First-principles data

Task: estimate the WC result for a (010)-oriented Ba₂Si surface (Pnma) (film thickness 13.2 Å).
Answer: ionization potential 1.10 eV